Computed values

[r2SCAN] wurtzite gallium mononitride (P6_3mc), P_N-P_N associate, Cs geometry, charge q = +2: ⟨d(P–Ga)⟩ over 3 Ga neighbors of the defect P = 2.254 angstrom, total spin magnetic moment = 0 μB